DFT results

DFT-PBEsol predicts that a neutral Pt vacancy in Hf3Ti2Pt3 [P63/mcm] (32-atom cell) has a density of states within about 0.4 eV of the Fermi level of 1.007 states/eV per atom.

DFT-HSE06 gives a neutral Te-site vacancy (V_Te) (site 2 of 4) in orthorhombic magnesium zinc telluride (Mg2Zn5Te7) [Imm2] (28-atom supercell) a calculated widest gap near the Fermi level of 2.163 eV and a calculated gap between filled and empty levels of 2.163 eV.